Q: What does PBEsol on r²SCAN geometries give for interstitial O (2.6 Å into the electrode from the electrode's outer plane that the polarization points towards; nearest its centre are O at 0.0 Å, Ti at 1.9 Å and Ti at 1.9 Å) in a stack of TiN(111)/orthorhombic Hf₀.₅Zr₀.₅O₂/TiN(111) stack with 5.6 additional O atoms per nm² (remark: atoms' shifts narrowly missed their lab check; one small model of the interface; the oxide has a head-to-head domain wall)?
A: The defect-induced initial-state N 1s core-level shift for one atom 2.3 Å from the defect center is -0.29 eV, the defect-induced initial-state Ti 2p core-level shift for one atom 3.2 Å from the defect center is 0.06 eV, the change in Ti 2p binding energy on introducing the defect (initial-state model, 2-atom average at 3.3 Å from the defect centre) is -0.18 eV, the change in N 1s binding energy on introducing the defect (initial-state model, 2-atom average at 3.3 Å from the defect centre) is 0.07 eV, the change in N 1s binding energy on introducing the defect (initial-state model, 2-atom average at 3.4 Å from the defect centre) is 0.10 eV and the defect-induced initial-state Ti 2p core-level shift for one atom 3.5 Å from the defect center is 0.09 eV.

Q: What does PBEsol on r²SCAN geometries give for Cl on N's site (in the electrode's outer plane; nearest its centre are Cl at 0.0 Å, Ti at 2.4 Å and Ti at 2.4 Å) in a stack of TiN(001)/a-HfO₂/TiN(001) (+5.2 O/nm²) (remark: atoms' shifts narrowly missed their lab check; one small model of the interface; the stack has a lower, rebuilt form; includes a wider rearrangement of the stack; atoms move off their sites)?
A: The change in N 1s binding energy on introducing the defect (initial-state model, 2-atom average for the higher-valued of 2 kinds of site 3.1 Å from the defect centre) is 0.08 eV, the initial-state contribution to the defect-induced N 1s binding-energy shift ΔEB of an individual atom 3.2 Å from the defect center (algebraically lower of 2 distinct shifts at that distance) is 0.04 eV and the defect-induced initial-state N 1s binding-energy shift for one atom 3.2 Å from the defect center (higher-valued of 2 site types at that distance) is 0.17 eV.

Q: What does PBEsol on HSE06 geometries give for an N dangling bond (backed by two Si) (charge -1; 1.3 Å into the amorphous Si3N4 from the interface; nearest its centre are N at 0.0 Å, Si at 1.7 Å and Si at 1.7 Å) in a stack of SiO₂/Si₃N₄ stack (structure 2) (remark: atoms' shifts narrowly missed their lab check; one small model of the interface)?
A: The defect-induced initial-state N 1s binding-energy shift for one atom 3.1 Å from the defect center (higher-valued of 2 site types at that distance) is -0.29 eV, the defect-induced initial-state O 1s core-level shift for one atom 3.4 Å from the defect center is -0.40 eV, the defect-induced initial-state N 1s core-level shift for one atom 3.7 Å from the defect center is -0.49 eV, the defect-induced initial-state Si 2p core-level shift for one atom 3.8 Å from the defect center is -0.35 eV, the defect-induced initial-state O 1s core-level shift for one atom 3.9 Å from the defect center is -0.38 eV and the defect-induced initial-state Si 2p core-level shift for one atom 3.9 Å from the defect center is -0.28 eV.

Task: estimate the PBEsol on HSE06 geometries result for interstitial H (charge +1; at the interface; nearest its centre are H at 0.0 Å, N at 1.0 Å and O at 1.7 Å) in a stack of Si₄O₅N₂ layer on the (001) surface of silicon (remark: atoms' shifts narrowly missed their lab check; one small model of the interface).
Answer: defect-induced initial-state N 1s core-level shift for one atom 1.0 Å from the defect center 2.05 eV, defect-induced initial-state O 1s core-level shift for one atom 1.7 Å from the defect center 0.81 eV, initial-state contribution to the defect-induced Si 2p binding-energy shift ΔEB of an individual atom 2.2 Å from the defect center (algebraically lower of 2 distinct shifts at that distance) 0.85 eV, defect-induced initial-state Si 2p binding-energy shift for one atom 2.2 Å from the defect center (higher-valued of 2 site types at that distance) 0.92 eV, defect-induced initial-state Si 2p core-level shift for one atom 2.3 Å from the defect center 0.79 eV and defect-induced initial-state Si 2p core-level shift for one atom 2.6 Å from the defect center 0.60 eV

Q: What does PBEsol on r²SCAN geometries give for interstitial O (2.0 Å into the amorphous HfO2 from the electrode's outer plane; nearest its centre are O at 0.0 Å, Ti at 2.0 Å and Hf at 2.1 Å) in a stack of a-HfO₂/a-SiO₂ MIM structure (TiN(001) electrodes, added O dose of 1.7 × 10¹⁴ atoms/cm²) (remark: atoms' shifts narrowly missed their lab check; one small model of the interface; includes a wider rearrangement of the stack; atoms move off their sites)?
A: The defect-induced initial-state N 1s core-level shift for one atom 3.2 Å from the defect center is -0.06 eV, the defect-induced initial-state Ti 2p core-level shift for one atom 3.4 Å from the defect center is 0.05 eV, the defect-induced initial-state O 1s core-level shift for one atom 3.4 Å from the defect center is -0.12 eV and the defect-induced initial-state Ti 2p core-level shift for one atom 3.5 Å from the defect center is 0.03 eV.